| Crystal | Theory | Calculated energy gap [eV] |
|---|---|---|
| beta-sodium disulfide | DFT-r2SCAN | 1.60 |